Computed values

crystal; space group; case; method; remark; result
RuCuAl2; P4/mmm, #123; (110) face, 4.3 Å film; DFT-PBE; -; "average distance from each atom to its closest neighbor 2.568 angstrom; extent of the slab's atomic coordinates along the surface normal 2.405 angstrom; separation of the closest pair of atoms 2.547 angstrom"
Bi2Sb2Se3Te3; C2/m; (010) surface, 4.2 Å film; DFT (LDA); -; conduction band minimum below the vacuum level 3.44 eV
Au5Ag; -; (110)-oriented film, about 8 Å thick ({210} on the underlying cubic axes), with Pt for the outermost Au; DFT (LDA); doubtful; electronic density of states near the Fermi level (within about 0.2 eV) 0.398 states/eV per atom
ZrSSe; R3m, #160; freestanding sheet, 1 layer; PBE+D3(BJ); -; calculated minimum vertical band gap 1.162 eV